Calculated properties

transition-state theory on r2SCAN+rVV10 predicts that the reaction Mo(PhEt)2 → C16H19Mo* + H* (by C-H scission, on the surface's metal atoms; Mo(PhEt)2 = bis(ethylbenzene)molybdenum) at a full inhibitor layer of bis(dimethylamino)dimethylsilane (bound by SiMe2(NMe2)2 → SiC4H12N* + C2H6N*; 1.1 per nm²) on bare TiN(100) (1.78 nm² cell, gas at 10 Pa) (remark: not checked against measurements; a structure isn't fully relaxed; with estimated vibrations) has a decadic logarithm of the reaction probability per incident molecule at 250 °C of -15.2.

LAK on r2SCAN geometries gives an O atom (bonded to 1 Ga and 2 Zn; 2.76 Å from the defect) at an O vacancy (charge +2; the missing O was bonded to 1 In, 1 Ga and 1 Zn; nearest metals Zn at 2.4 Å, In at 2.9 Å, Ga at 3.2 Å, Ga at 3.3 Å and Ga at 3.4 Å) in amorphous indium gallium zinc oxide with an atomic ratio of In:Ga:Zn = 1:3:2 (remark: such values missed their lab check; a learned potential made the glass) a ¹⁷O quadrupole coupling constant (C_Q) of -4.52 MHz.